amorphous Ga2O3, O atom (bonded to 3 Ga; 3.78 Å from the defect) at an O vacancy with one H 2.9 Å away (charge -1; as H on metal; the missing O was bonded to 3 Ga; the metals nearest to the vacant site are Ga at 1.3 Å, Ga at 1.6 Å, Ga at 2.6 Å, Ga at 3.5 Å and Ga at 3.5 Å) by DFT-r2SCAN (remark: such values missed their lab check; a learned potential made the glass; metals trap two of the electrons) => oxygen-17 quadrupolar coupling C_Q 4.97 MHz, EFG tensor asymmetry 0.52
gas-phase proton-transfer reaction SiCl(CH3)(OH)2 + H2O → SiCl(OH)3 + CH4 by transition-state theory with Eckart tunneling on CCSD(T)//ωB97X-D3(BJ) (remark: the same calculation in ωB97M-V missed its lab check on rates; a lower saddle may exist) => log₁₀ of the second-order rate constant (cm³ molecule⁻¹ s⁻¹) in the infinite-pressure limit at 100 °C -38.3, log₁₀ of the second-order rate constant (cm³ molecule⁻¹ s⁻¹) in the infinite-pressure limit at 200 °C -33.4, log₁₀ of the second-order rate constant (cm³ molecule⁻¹ s⁻¹) in the infinite-pressure limit at 300 °C -30.2, log₁₀ of the second-order rate constant (cm³ molecule⁻¹ s⁻¹) in the infinite-pressure limit at 400 °C -27.9
Pt (Fm-3m), interstitial He at the intrinsic stacking fault on (111) by DFT-r2SCAN => nearest-neighbour distance of He at the lowest-energy site in the fault 2.012 Å, Bader charge on He in the bulk-like region far from the fault -0.10 e, shortest interatomic distance to He at a site far from the fault 2.131 Å
monoclinic hafnium oxide (P2_1/c), complex formed by N replacing O and N replacing O, ground-state structure at each charge state q by DFT-HSE06 (remark: the spin is unsure; the supercell may bias an open shell's anisotropy; not checked against measurements) => change in defect formation energy at -1.5% volumetric strain under hydrostatic deformation, charge state +2, Fermi level at the VBM 75 meV, change in defect formation energy at +1.5% volumetric strain under hydrostatic deformation, charge state +2, Fermi level at the VBM -92 meV, change in defect formation energy at -2% biaxial strain in the (001) plane for charge state +2, with the Fermi level at the VBM 3 meV, change in defect formation energy at +2% biaxial strain in the (001) plane for charge state +2, with the Fermi level at the VBM -148 meV, strain-induced shift in formation energy for charge state q = +2 with E_F at the valence band maximum, uniaxial stress along [100], ε = -1% -12 meV, strain-induced shift in formation energy for charge state q = +2 with E_F at the valence band maximum, uniaxial stress along [100], ε = +1% 9 meV
θ-Al2O3 (C2/m), Hf on Al's site next to a vacancy of O, charge 0, spin 1/2, on the Al site with 6 O at a mean 1.93 Å and the O site with 3 Al at a mean 1.79 Å, about Cs symmetry, nucleus: Hf with 5 O at 2.07 to 2.27 Å, part of the defect and with the most spin by DFT-HSE06 => spin density integrated over the atom's Voronoi cell 0.477 electrons, integrated s spin density inside the atomic PAW sphere 0.003 electrons, p contribution to the site's PAW-sphere spin magnetisation 0.011 electrons, integrated d spin density inside the atomic PAW sphere 0.373 electrons
substitutional Hf on the Se site in freestanding 2H-MoSe2 monolayer by r²SCAN+rVV10 => ground-state charge for electron chemical potential at midgap 0.00 e
β-Si3N4(0001) with 6.0 NH2/nm² and 6.0 NH/nm², band of the rock of NH2 bonded to Si (one mode per cell) at the reacting site after the step N-HfCl3* + N2H4 → N-HfCl2(NHNH2)* + HCl (earlier: HfCl4 binds at N-H and loses Cl as HCl), 1.5 nm² surface cell by DFT-PBEsol (remark: not checked against measurements; the product may have lower forms; less sure, as it couples to atoms that were held) => I_IR per cell (E ⊥ surface) 10 km/mol
tetragonal rutile tin dioxide, complex formed by Al replacing Sn and Ta replacing Sn, charge +1, spin 1/2, about Cs symmetry, nucleus: Al with 6 O at 1.91 to 2.11 Å, part of the defect, 2.03 Å from the atom with the most spin by DD-PBE0 on HSE06 geometries (remark: the isotropic part lacks core polarization) => ²⁷Al Fermi contact coupling A_iso -16.7 MHz, ²⁷Al dipolar hyperfine coupling b (A_∥ = a_iso + 2b) 0.97 MHz